Calculated properties

rock-salt cadmium sulphide, -1% biaxial strain in the (001) plane by SCAN+rVV10 → calculated band gap Eg 0.55 eV [measured: unstrained CdS (hexagonal (greenockite)): band gap = 2.42 eV (direct)]
LiSnAs (space group R-3m) by HSEsol → calculated band gap Eg 0.00 eV
Ba₃Cd₃SbAs₂H₃ (space group R3), on the lattice of Ba3Mg3SbAs2H3 by DFT (r2SCAN) → calculated band gap Eg 1.47 eV
Ga₂AlAsSb₂ (space group I-4m2), -2% uniaxial strain along [110] by DFT (r2SCAN) → calculated band gap Eg 0.00 eV
LiAg₃ (space group Pm-3m) by rSCAN → calculated band gap Eg 0.00 eV
AuCd (space group P4/mmm) by HSE03+SOC → calculated band gap Eg 0.00 eV
GaAl6BN8 (space group P-4m2), +1% biaxial strain in the (001) plane by DFT (PBEsol) → calculated band gap Eg 2.97 eV
gallium(III) arsenide (space group Cmc2₁) by hybrid DFT (HSE06) → calculated band gap Eg 1.36 eV [measured: GaAs (cubic (Td)): band gap = 1.5 eV (single crystal, direct)]
Y₅Mg (space group P-6m2), on the lattice of Ca5Mg by optB86b-vdW → calculated band gap Eg 0.00 eV
ordered Ga₀.₄Al₀.₆P₀.₄Sb₀.₆ (space group R3m), at 3 GPa by hybrid DFT (HSE06) → calculated band gap Eg 1.08 eV
ordered In₀.₅Ga₀.₅As (space group R3m), on the lattice of InGaP2 by rev-vdW-DF2 → calculated band gap Eg 0.16 eV [measured: unstrained In0.5Ga0.5As (alloy, F-43m): band gap = 0.75 eV]
ordered Zn₀.₂Cd₀.₈S₀.₂Se₀.₈ (space group Imm2), +3% shear strain between [100] and [010] by DFT (r2SCAN) → calculated band gap Eg 1.13 eV